TaRhNiCu (I-4m2) was studied in WC, where its DOS within ~0.4 eV of E_F equals 0.459 states/eV per atom.
Within r²SCAN, LiBa4Bi3O12 (Im-3m) (remark: doubtful) is found to have a directionally averaged hole effective mass (harmonic mean) of 1.209 m_e.